Computed values

titanium tin platinum selenide TiSnPt₂Se₈ in P1̄ by r2SCAN+SOC → density of states within about 0.4 eV of the Fermi level 0.228 states/eV per atom
MgPdAu6 in Fmmm by PET-OMAD-S (machine-learned potential) (remark: without LO-TO splitting) → highest zone-center phonon 236 cm-1
ZnAg₂SiTe₄ in I4̄ by r2SCAN+rVV10 (remark: doubtful: it includes the strain energy of another functional's geometry) → formation energy -0.19 eV/atom
trirutile Bi₂MgO₆, cobalt-on-bismuth substitution (Co_Bi), 1 in every 8 substituted by r2SCAN-L → net spin moment of the cell 2.074 μB, largest spin moment on one atom 1.018 μB